Mg35Mn4GeO40 (space group Cm, no. 8) | r2SCAN+U | largest atomic moment: 4.19 μB | magnetisation: 0.00 T | lead of parallel spins over the best other order: -54 meV per magnetic atom
Rb3TlCu2Nb2O2Te6 (space group P21) | r2SCAN | bulk modulus: 16 GPa
CuPt-ordered In0.5Ga0.5P | r2SCANh | energy of formation: -0.43 eV/atom
Co2GaB2 (cobalt gallium boride) (space group Immm, no. 71) | r2SCAN | density: 7.27 g/cm³ | energy above competing phases: 63 meV/atom | cohesive energy: 5.11 eV/atom | states at Fermi level: 0.25 per eV per atom
K2MgO2 (space group Ibam) | HSE06 | calculated band gap: 4.25 eV
CaY2Th4Se12 (calcium yttrium thorium selenide) (space group P-31m, no. 162), element: Se | r2SCAN+rVV10 | energy of a vacancy of Se in a face: 4.67 eV
Nb-Os-Ir compound Nb3Os2Ir3 (space group P4_2/n, no. 86) | r2SCAN | net moment: 0.00 μB/atom
Be6BCl3F12 (space group R-3m, no. 166) | r2SCAN | hole self-trapping energy: 0.59 eV | depth of the self-trapped hole's level: 1.66 eV
SiTeSe (space group Cc, no. 9) | r2SCAN+rVV10 | calculated band gap: 1.79 eV
Co2NiGe6 (cobalt nickel germanide) (space group Immm, no. 71) | r2SCAN | volume: 14.8 Å³/atom
MgCuZn (space group Imma), (010) surface | r2SCAN | surface energy: 1.43 J/m2
calcite-type InBO3 | HISS | calculated band gap by HISS: 5.81 eV | calculated excess of the least direct gap over the band gap by HISS: 0.54 eV; vs measured: band gap = 5.3 eV (calcite type, powder)
PbNi37O38 (lead nickel oxide) (space group R-3, no. 148) | r2SCAN+U | density: 6.97 g/cm³ | energy above competing phases: 41 meV/atom
Sc2AlTe (scandium aluminum telluride) (space group Cmcm, no. 63), (0 1 0) surface plane | r2SCAN | surface energy: 0.22 J/m2
ordered Mg0.2Zn0.8O (space group I-4, no. 82) | HSE06 | volume: 11.9 Å³/atom
Rh2Sb (rhodium antimonide) (space group Fm-3m, no. 225) | r2SCAN | net moment: 0.00 μB/atom